ordered Hf0.5Zr0.5O2 (#7), pair made of Sc substituting for Hf and La substituting for Hf (Sc(Hf)–La(Hf)), polar orthorhombic phase, Hf and Zr in alternate (001) planes, charge -1, spin 1/2, about C1 symmetry, nucleus: Sc with 7 O at 2.06 to 2.31 Å, part of the defect, 2.1 Å from the atom with the most spin
functional: HSE
remark: transition-metal guests' couplings missed their lab check; this charge is never the stable one
isotropic ⁴⁵Sc hyperfine coupling constant A_iso: -18.5 MHz
anisotropic hyperfine constant b of ⁴⁵Sc (A∥ = a + 2b): 1.07 MHz